Calculated properties

We ran transition-state theory on ωB97M-V//r²SCAN+rVV10 on the reaction H2 → H* + H* (dissociative adsorption) on bare Al2O3(0001) (α phase) (1.37 nm² cell) (remark: r2SCAN+rVV10 missed its lab check on barriers) and found that its log10 of the rate of crossing the barrier in s⁻¹ (from the gas at 1 Torr, per free site, 100 °C) is -6.0, its log10 of the rate of crossing the barrier in s⁻¹ (from the gas at 1 Torr, per free site, 200 °C) is -4.0, its log10 of the rate of crossing the barrier in s⁻¹ (from the gas at 1 Torr, per free site, 300 °C) is -2.7, its log10 of the rate of crossing the barrier in s⁻¹ (from the gas at 1 Torr, per free site, 400 °C) is -1.8 and its log10 of the rate constant of crossing the barrier in s⁻¹ (from the adsorbed state, 100 °C) is 0.2. When the reaction H2O2 + SiH(OH)(AsH2)(SiH3) → H2O + Si(OH)2(AsH2)(SiH3) in aqueous solution (undissociated molecules at 1 mol/L in pure water, no explicit solvent) is calculated with r²SCAN-D4/SMD//B3LYP-D4 (remark: checked against only a few measurements), the Gibbs energy of reaction at 25 °C is -432.2 kJ/mol. When a ferroelectric Pca2_1 ZrO2(111) film sandwiched between Ru(0001) electrodes under short-circuit conditions (6 cation planes thick, hcp Ru strained to fit the film, abrupt single-domain model, polarization counted from cubic fluorite, polarized from bottom to top, with one O vacancy in the outermost layer at the bottom interface, one per 46 Å², neutral cell, planes counted from the interface that the polarization points away from) is calculated with r²SCAN+rVV10 (remark: not checked against measurements), the density of states at the Fermi level in cation plane 1 is 0.11 per eV per cation, the density of states at the Fermi level in cation plane 2 is 0.0059 per eV per cation, the density of states at the Fermi level in cation plane 3 is 0.00031 per eV per cation, the density of states at the Fermi level in cation plane 4 is 0.00035 per eV per cation, the density of states at the Fermi level in cation plane 5 is 0.0059 per eV per cation and the density of states at the Fermi level in cation plane 6 is 0.12 per eV per cation. When vanadium aluminium carbide MAX phase (P63/mmc, No. 194) (r2SCAN structure) is calculated with r2SCAN, the mean Fermi velocity is 3.95 ×10⁵ m/s. We ran optB88-vdW//rev-vdW-DF2 on the surface reaction Mo(NH)I4(ads) → Mo(HI)NI3(ads) on Mo/N-terminated β-Mo2N(001) (remark: this method puts whole depositions too far uphill; a pose with a barely broken bond is lower; close to its periodic image, so may depend on the cell's size; a bond is so stretched that an adsorbate may be little more than its pieces) and found that its reaction energy (each species adsorbed separately) is 1.81 eV. When CHC* → C2* + H* on C49 TiSi2(021) (Si-terminated, a < c < b setting) is calculated with rev-vdW-DF2, the C-H distance in the transition state (breaking bond) is 1.50 Å, the magnitude of the transition state's imaginary frequency (rigid slab) is 1063 cm-1, the net Bader charge on the adsorbate in the transition state is -2.15 e and the zero-point correction to the forward barrier is -0.15 eV. When thermal ALD of TiAl on Al-terminated γ-TiAl(110) from TiBr4, then Al(CH3CH(CH2)CH3)3 (doses: 10 Pa for 2 s then 100 Pa for 10 s, with 5 s purges) is calculated with a mean-field microkinetic model on rev-vdW-DF2 (worse than guessing on published processes) (remark: this model missed its lab check; saturation is unsure, as dense layers rebuild the surface; the cycles deposit an excess of the co-reactant's metal, with solid C favoured; the co-reactant alone keeps depositing its own metal), the net Al growth per cycle (400 °C) is 13 atoms/nm² and the net Ti growth per cycle (400 °C) is 0.00 atoms/nm². We ran HSE06-D3//r²SCAN+rVV10 on SiH2(NEt2)2 adsorbed on Si(110), with one H on each top Si atom (coverage 0.60 per nm², intact) (remark: not checked against measurements) and found that its adsorption energy (negative if bound) is -0.67 eV. When the Si-O bond-breaking step in wet etching of low-k OSG (modeled by the Si(CH3)2F-OSiH3 cluster) by HF plus H3O⁺ in water (3 further explicit waters, etchant at 1 mol/L, its parts already together, direct path with no adduct) is calculated with PBE0-D3(BJ)/SMD//B3LYP-D4 (remark: this method missed its lab check; the change with temperature is unreliable; a lower path may exist), the log10 of the Eyring rate per bond in s⁻¹ (80 °C, 1 mol/L of preassociated etchant) is -2.4. We ran harmonic transition-state theory on rev-vdW-DF2 on MoO2Br2* dissociation to MoO2Br* + Br* on O/Mo(110) with 6.2 O atoms/nm² (1.12 nm² cell) (remark: this method missed its lab check on clean surfaces' barriers; the layer rearranges into a higher form than its reference, and a lower one may exist; may be too fast, as any rise to the separated fragments isn't counted) and found that its log10 of the reaction probability per collision from the gas (300 °C, if the layer doesn't block it) is 0.0. We ran r2SCAN on a Zn atom (bonded to 5 O; 3.85 Å from the defect) at an O vacancy (charge 0; the missing O was bonded to 2 In and 1 Zn; nearest metals Zn at 1.7 Å, In at 1.8 Å, In at 2.3 Å, Ga at 3.2 Å and Ga at 3.2 Å) in non-crystalline InGaZnO4 formed by cooling at 270 kelvin per picosecond (remark: not checked against measurements; a learned potential made the glass; with the core hole its sign may differ) and found that its initial-state Zn 1s binding-energy shift (relative to its element's mean in the defect-free film) is -0.14 eV and its initial-state Zn 1s binding-energy shift (relative to the same atom without the defect) is 0.05 eV. When HCl adsorbed on the O-precovered (10.4 nm⁻²), Ni/Si-terminated NiSi(111) surface (1.16 nm² cell) is calculated with rev-vdW-DF2 (remark: the surface itself rearranges; the layer rearranges into a lower form than its reference; the layer has a lower arrangement that the search missed; the search may have missed a lower arrangement of the layer; may include a further rebuilding of the surface), the shortest bond from adsorbate Cl to surface Ni is 2.51 Å and the Cl-H bond length within the adsorbate is 1.33 Å.